Simulation summary

We ran r²SCAN on K2NiMn2S4 (C222, orthorhombic) and found that its net magnetic moment μ is 0.00 μ_B/atom.